DFT results

* Si<sub>0.5</sub>Ge<sub>0.5</sub>(100)-(2×1):H with one H per dimer atom, In atom (in C2H6In; bonded to 2 C, and to Si of the surface) of the adsorbed product of the step Si-H* + InMe3 → Si-InMe2* + CH4, coverage 0.82 per nm²: r²SCAN+rVV10 (remark: one random arrangement of the alloy; the product may have lower forms) shortest bond length In-C 2.16 Å, longest bond length In-C 2.17 Å, bond length In-Si (to the surface) 2.61 Å, height above the adsorbate-free surface's top heavy atom 2.0 Å